Computed values

Task: estimate the DFT-r2SCAN result for Hf₃CuAu₂Zn₃ (P-62m).
Answer: average volume of hafnium atoms by Bader partitioning 14.1 Å^3, average volume of copper atoms by Bader partitioning 15.9 Å^3, average volume of gold atoms by Bader partitioning 24.7 Å^3 and average volume of zinc atoms by Bader partitioning 15.3 Å^3

Task: estimate the DFT-r2SCAN result for SrAgIn6 (P4/mmm).
Answer: average volume of strontium atoms by Bader partitioning 22.9 Å^3, average volume of silver atoms by Bader partitioning 22.8 Å^3 and average volume of indium atoms by Bader partitioning 28.6 Å^3

Q: What does DFT-r2SCAN give for Sc₃Pd₂AuIn₃ (P-62m)?
A: The average volume of scandium atoms by Bader partitioning is 11.8 Å^3, the average volume of palladium atoms by Bader partitioning is 25.3 Å^3, the average volume of gold atoms by Bader partitioning is 24.6 Å^3 and the average volume of indium atoms by Bader partitioning is 22.1 Å^3.

Q: What does DFT-r2SCAN give for CrGe (P213)?
A: The average volume of chromium atoms by Bader partitioning is 11.8 Å^3 and the average volume of germanium atoms by Bader partitioning is 17.5 Å^3.

Q: What does DFT-r2SCAN give for Nb₄SnB₂As (P-6m2)?
A: The average volume of niobium atoms by Bader partitioning is 13.9 Å^3, the average volume of tin atoms by Bader partitioning is 24.7 Å^3, the average volume of boron atoms by Bader partitioning is 12.7 Å^3 and the average volume of arsenic atoms by Bader partitioning is 19.9 Å^3.

Q: What does DFT-r2SCAN give for Rh₂SnP (P2₁/c)?
A: The average volume of rhodium atoms by Bader partitioning is 16.1 Å^3, the average volume of tin atoms by Bader partitioning is 17.7 Å^3 and the average volume of phosphorus atoms by Bader partitioning is 13.7 Å^3.

Task: estimate the DFT-r2SCAN result for Ti₂Rh₃Zn (P-3m1).
Answer: average volume of titanium atoms by Bader partitioning 9.1 Å^3, average volume of rhodium atoms by Bader partitioning 18.4 Å^3 and average volume of zinc atoms by Bader partitioning 11.5 Å^3

Task: estimate the r2SCAN+U result for Ba₂CoTeO₆ (Fm-3m).
Answer: average volume of barium atoms by Bader partitioning 21.2 Å^3, average volume of cobalt atoms by Bader partitioning 9.2 Å^3, average volume of tellurium atoms by Bader partitioning 8.3 Å^3 and average volume of oxygen atoms by Bader partitioning 12.6 Å^3

Q: What does r2SCAN+U give for ScTi₂O₅ (Cc)?
A: The average volume of scandium atoms by Bader partitioning is 8.4 Å^3, the average volume of titanium atoms by Bader partitioning is 7.7 Å^3 and the average volume of oxygen atoms by Bader partitioning is 13.3 Å^3.

Task: estimate the r2SCAN+rVV10 result for La[B(OH)4](SO4)·H2O (P-1).
Answer: average volume of lanthanum atoms by Bader partitioning 17.4 Å^3, average volume of hydrogen atoms by Bader partitioning 1.9 Å^3, average volume of boron atoms by Bader partitioning 1.2 Å^3, average volume of sulfur atoms by Bader partitioning 3.5 Å^3 and average volume of oxygen atoms by Bader partitioning 15.8 Å^3

Task: estimate the DFT-r2SCAN result for Sr₂ZnIrO₆ (I4/m).
Answer: average volume of strontium atoms by Bader partitioning 15.8 Å^3, average volume of zinc atoms by Bader partitioning 8.1 Å^3, average volume of iridium atoms by Bader partitioning 10.3 Å^3 and average volume of oxygen atoms by Bader partitioning 12.3 Å^3

Q: What does DFT-r2SCAN give for RhTi5S10 (P-1)?
A: The average volume of rhodium atoms by Bader partitioning is 14.5 Å^3, the average volume of titanium atoms by Bader partitioning is 8.8 Å^3 and the average volume of sulfur atoms by Bader partitioning is 23.0 Å^3.

Q: What does DFT-r2SCAN give for Sc2PdAu (P4/mmm)?
A: The average volume of scandium atoms by Bader partitioning is 10.9 Å^3, the average volume of palladium atoms by Bader partitioning is 25.3 Å^3 and the average volume of gold atoms by Bader partitioning is 27.3 Å^3.

Task: estimate the DFT-r2SCAN result for CaMg₂Se₃ (Immm).
Answer: average volume of calcium atoms by Bader partitioning 13.1 Å^3, average volume of magnesium atoms by Bader partitioning 6.4 Å^3 and average volume of selenium atoms by Bader partitioning 36.2 Å^3

Q: What does DFT-r2SCAN give for Ho₂Au₂Sn (P4₂/mnm)?
A: The average volume of holmium atoms by Bader partitioning is 16.1 Å^3, the average volume of gold atoms by Bader partitioning is 26.4 Å^3 and the average volume of tin atoms by Bader partitioning is 28.9 Å^3.

Q: What does DFT-r2SCAN give for YPtZn3 (P21/m)?
A: The average volume of yttrium atoms by Bader partitioning is 14.9 Å^3, the average volume of platinum atoms by Bader partitioning is 24.1 Å^3 and the average volume of zinc atoms by Bader partitioning is 16.1 Å^3.